Calculated properties

amorphous InGaZnO4 of low density (5.53 g/cm³), O atom (bonded to 1 Ga and 2 Zn; 3.66 Å from the defect) at an O vacancy (charge +2; the missing O was bonded to 1 In and 2 Ga; nearest metals In at 2.1 Å, Ga at 2.6 Å, Ga at 2.6 Å, In at 3.3 Å and Zn at 3.4 Å) by r2SCAN meta-GGA (remark: not checked against measurements; a learned potential made the glass; without the cell's charged background, about 0.2 eV higher per unit of positive charge; with the core hole its sign may differ) -> initial-state O 1s binding-energy shift (relative to its element's mean in the defect-free film) -0.21 eV, initial-state O 1s binding-energy shift (relative to the same atom without the defect) -0.04 eV
diamond cubic Si, germanium-zinc pair (Ge_Si–Zn_Si), charge -1, spin 1/2, about Cs symmetry, nucleus: Si with 4 Si at 2.35 to 2.36 Å, 3.81 Å from the atom with the most spin by DD-PBE0 on HSE06 geometries (remark: sensitive to the k-mesh; the isotropic part lacks core polarization) -> isotropic ²⁹Si hyperfine coupling a -13.9 MHz, axial ²⁹Si hyperfine coupling b (A∥ = a + 2b) -4.38 MHz
non-crystalline In–Ga–Zn oxide with [In]:[Ga]:[Zn] = 1:4:1, Ga atom (neighbours O at 1.86, 1.88, 2.14, 2.14 and 2.33 Å; nearest metal Ga at 2.68 Å; 3.41 Å from the defect) at an O vacancy holding one H (charge 0; as H on metal; the missing O was bonded to 2 Ga; nearest metals Ga at 1.8 Å, Ga at 2.5 Å, Zn at 2.7 Å, Ga at 2.8 Å and Zn at 3.0 Å) by LAK on r2SCAN geometries (remark: not checked against measurements; a learned potential made the glass; the isotropic part lacks core polarization; this form is never the stable one in HSE06) -> isotropic ⁶⁹Ga hyperfine coupling 539 MHz, principal ⁶⁹Ga hyperfine value (smallest in size) 511 MHz, principal ⁶⁹Ga hyperfine value (middle in size) 516 MHz, principal ⁶⁹Ga hyperfine value (largest in size) 591 MHz
non-crystalline In-Zn oxide of metal composition In:Zn = 1:5, Zn atom (with a share of the trapped electrons; neighbours O at 1.97, 1.98 and 2.00 Å; nearest metal In at 2.80 Å; 4.17 Å from the defect) at interstitial H (charge -1; as a hydroxyl; nearest metals Zn at 2.4 Å, Zn at 2.4 Å, Zn at 2.6 Å, Zn at 2.8 Å and Zn at 2.9 Å) by HSE06 on r2SCAN geometries (remark: such values missed their lab check; a learned potential made the glass; it may ionize in a larger cell; metals trap two of the electrons, and in HSE06 such forms are almost never as stable as charge +1; includes a lasting rearrangement of the glass) -> quadrupole coupling C_Q of ⁶⁷Zn 16.3 MHz, field-gradient asymmetry η 0.65
bixbyite In2O3 [Ia-3], Si on In's site next to interstitial O, charge 0, spin 1/2, on the In site with 6 O at a mean 2.19 Å, about C1 symmetry, nucleus: In with 6 O at 2.09 to 2.29 Å, 2.25 Å from the atom with the most spin by HSE06 hybrid DFT (remark: this charge is never the stable one; the isotropic part lacks core polarization) -> principal ¹¹⁵In hyperfine value (smallest in size) -70.0 MHz, principal ¹¹⁵In hyperfine value (middle in size) -71.2 MHz, principal ¹¹⁵In hyperfine value (largest in size) -77.8 MHz
aqueous dissociation ([Fe(NH₃)₃(H₂O)₃]^2+ = [Fe(NH₃)₃(OH)(H₂O)]^+ + H₂O + H^+) by ωB97M-V/C-PCM//B3LYP-D4 with no outer waters and a literature proton hydration energy (remark: the same calculation in ωB97M-V/SMD missed its lab check) -> pKa at 25 °C 8.2
beta-Si₃N₄ [P6₃/m], titanium-hydrogen pair (Ti_Si–Hᵢ), charge +1, C1 symmetry, local vibrational mode: the 4th highest of 4, mostly of atoms other than the defect's H, in a phonon gap by r2SCAN meta-GGA -> share of the mode's kinetic energy (on an N 1.07 Å from the defect's H) 0.53, share of the mode's kinetic energy (on a nearby Si, the higher in share of 2 such) 0.09, share of the mode's kinetic energy (on a nearby N) 0.08, share of the mode's kinetic energy (on a nearby Si, the lower in share of 2 such) 0.07, share of the mode's kinetic energy (on the defect's H) 0.03, share of the mode's kinetic energy (on a Ti 2.27 Å from the defect's H) 0.02
an isolated pair of neutral As and Cd atoms, lowest electronic state found, relative to the separate atoms by scalar-relativistic r2SCAN (remark: not checked against measurements) -> interaction energy (0.7 Å apart) 755.1 eV, interaction energy (0.8 Å apart) 467.0 eV, interaction energy (0.9 Å apart) 290.0 eV, interaction energy (1 Å apart) 179.0 eV, interaction energy (1.1 Å apart) 111.6 eV, interaction energy (1.2 Å apart) 70.52 eV
entrance-channel complex of the gas-phase ZrF₄ + AlH(CH₃)₂ → ZrHF₃ + Al(CH₃)₂F exchange reaction, singlet by PW6B95-D3(BJ)//ωB97X-D3(BJ) (remark: not checked against measurements) -> enthalpy at 298 K relative to the separated reactants -84.8 kJ/mol
MgO [Fm-3m], Pb on Mg's site, in its lowest form at each charge by HSE06 hybrid DFT (remark: not checked against measurements) -> isotropic principal value of the elastic dipole (positive if it expands the crystal) (charge +2, Fermi level at the valence band top) 13.4 eV
La-substituted m-phase HfO₂ (P21/c) with a La cation fraction of 18.8% and a compensating O-vacancy fraction of 4.69%, stress-free, one quasi-random Hf26La6O61 cell by r2SCAN+rVV10 -> mean static permittivity (at fixed strain) 19.1, lowest principal static permittivity (at fixed strain) 17.0, middle principal static permittivity (at fixed strain) 19.2, highest principal static permittivity (at fixed strain) 21.1
product complex of the gas-phase reaction SiCl(CH3)3 + Si(OH)3(Si(OH)3) → Si(CH3)3(Si(OH)3) + SiCl(OH)3, singlet; second reactant: a molecular model of an oxygen vacancy, which is an Si-Si bond; surface modeled: silica by r2SCAN-D4//ωB97X-D3(BJ) (remark: not checked against measurements) -> enthalpy at 298 K relative to the separated reactants -43.0 kJ/mol
amorphous In-Ga-Zn oxide (In:Ga:Zn = 3:1:2), Ga atom (bonded to 5 O; to 4 O without the defect; 3.12 Å from the defect) at an O vacancy holding two H (charge +2; as one H on metal and a hydroxyl; the missing O was bonded to 2 In, 1 Ga and 1 Zn; nearest metals In at 2.0 Å, In at 2.2 Å, Ga at 2.2 Å, Zn at 2.9 Å and Ga at 3.4 Å) by HSE06 on r2SCAN geometries (remark: such values missed their lab check; a learned potential made the glass) -> quadrupole coupling C_Q of ⁷¹Ga 24.7 MHz
clean (110) surface of NiAl, surface Ni atom (bonded to 6 Al and 4 Ni, and to Ti of the adsorbate; 0.1 Å below the adsorbate-free surface's top heavy atom) beside intact adsorbed TiBr4, coverage 1.08 per nm² by RPBE ΔSCF on r2SCAN+rVV10 geometries (remark: its lab check passed, but had no case like this) -> core-level Ni 2p3/2 binding energy (from the Fermi level, calibrated to one measured line) 853.38 eV, core-level Ni 2p3/2 binding-energy shift (relative to the substrate's own line) 0.51 eV
bare (0001) face of ruthenium, reaction HfCp(NMe2)3 → C11H22HfN3* + H* (by C-H scission; HfCp(NMe2)3 = (cyclopentadienyl)tris(dimethylamido)hafnium) at a full inhibitor layer of 1,3-dimethylimidazol-2-ylidene (bound by IMe → C5H7N2* + ½ H2; 3.8 per nm²), less one molecule per cell,, 1.57 nm² cell, gas at 10 Pa by transition-state theory on optB88-vdW//r2SCAN+rVV10 (remark: not checked against measurements; a product has no bond to the surface, and might desorb; with estimated vibrations) -> log10 of the reverse rate constant in s⁻¹ (250 °C) 9.1
corundum-type Ga₂O₃, phosphorus substitutional on gallium, neutral, averaged over directions by PBEsol (partly with r2SCAN force constants) + T-matrix and Boltzmann transport (remark: the same calculation in r2SCAN missed its lab check) -> lattice thermal conductivity at 300 K (1e17 defects/cm³) 15.2 W/(m K), lattice thermal conductivity at 300 K (1e18 defects/cm³) 15.2 W/(m K), lattice thermal conductivity at 300 K (1e19 defects/cm³) 15.0 W/(m K), lattice thermal conductivity at 300 K (1e20 defects/cm³) 13.4 W/(m K), lattice thermal conductivity at 300 K (1e21 defects/cm³) 8.44 W/(m K)
Y–O bond rupture upon OH⁻ attack on the Y-silicate model compound Y(OH)₂(H₂O)-OSi(OH)₃ in aqueous media, 3 further explicit waters, etchant at 1 mol/L, hydrolysis by ωB97M-V/C-PCM//B3LYP-D4 (remark: this method missed its lab check; the change with temperature is unreliable; the metal has fewer neighbors than in many solids, so may react far more easily than its film; the metal may hold too few waters; ωB97M-V's barriers on metals are below measured ones; forms with a further bridge, which can be much lower, were left out) -> log10 of the Eyring rate per bond in s⁻¹ (80 °C, 1 mol/L of etchant) 4.9
near-interfacial V_O defect with one F atom added, a-HfO₂ on a-InGaZn₄O₇, 0.2 Å into the amorphous HfO2 from interface 1 by HISS (remark: one site in one model; the defect moves or rebonds away from this site; a lower structure may be missing; not checked against measurements) -> binding energy (positive if bound) relative to a free F atom (Fermi level at the VBM of amorphous InGaZn4O7) 0.32 eV, binding energy (positive if bound) relative to a free F atom (Fermi level at mid-gap of amorphous InGaZn4O7) 2.02 eV, binding energy (positive if bound) relative to a free F atom (Fermi level at the CBM of amorphous InGaZn4O7) 3.72 eV
elementary step NH₂* + O* → NH* + OH* on Al/Ir-terminated IrAl(110) by rev-vdW-DF2 (remark: not checked against measurements) -> reaction energy (each species adsorbed separately) 0.19 eV
amorphous SiO₂ with a methylated surface, used as a model of SiOCH, having 2.8 Si-CH₃ and 1.4 OH per square nanometer, reaction Ru(tmm)(CO)3 → Ru(tmm)(CO)2* + CO (Ru(tmm)(CO)3 = tricarbonyl(trimethylenemethane)ruthenium) at a full inhibitor layer of pivalic acid (bound by tBuCOOH + OH* → C5H9O2* + H2O; 0.7 per nm²), 1.45 nm² cell by HSE06-D3(BJ)//r2SCAN+rVV10 (remark: not checked against measurements; a spectator ligand has slipped on or left its metal; from a constrained structure, not a true saddle; one patch of a glass that a learned potential made; the constraint may raise the top; the slab may have a lower form; the true top may be higher) -> transition-state energy (relative to the separated reactants) 1.77 eV, activation barrier (from the adsorbed state) 2.40 eV, shift of the transition-state energy by the inhibitor (inhibited less uninhibited surface, each at its best site) 0.62 eV
a single Mn adatom on Ta(110) by r2SCAN+rVV10 -> distance to the nearest Ta atom (at the easiest hop's saddle) 2.65 Å, height above the clean surface's outermost atom (at the easiest hop's saddle) 2.15 Å, Bader charge (at the easiest hop's saddle) 0.07 e, magnitude of its Hirshfeld spin moment (at the easiest hop's saddle) 4.46 μB
S substituting for Si at the coincidence interface of tetragonal MoSi2(110) with N-terminated wurtzite AlN(000-1), one solute atom per 0.71 nm², matched at 4:9 surface cells, rotated by 0.1°, AlN strained by -2.8% and -3.1% by RPBE (remark: the same calculation in r2SCAN missed its lab check; an idealized interface, with no sites tried inside the AlN; the conductor would break within itself first; the fracture surfaces are metastable) -> Rice-Wang change in the work of separation per solute atom (negative if embrittling) (solute on the MoSi2 fracture surface) -2.30 eV
tetragonal rutile SnO₂, rhodium substitutional on tin by DD-RSH-CAM (remark: the carriers may be the host's own; a charge may not be stable; a further charge may be stable) -> highest stable charge 2 e
SiF₃CH₃ adsorbed on the silicon-terminated (021) face of the C49 polymorph of TiSi₂ (a axis shortest, b axis longest) by r2SCAN+rVV10//rev-vdW-DF2 (remark: the same calculation in rev-vdW-DF2 missed its lab check on binding energies) -> harmonic free energy of adsorption at 10 Pa (200 °C) 0.83 eV, harmonic free energy of adsorption at 10 Pa (300 °C) 1.05 eV, harmonic free energy of adsorption at 10 Pa (400 °C) 1.27 eV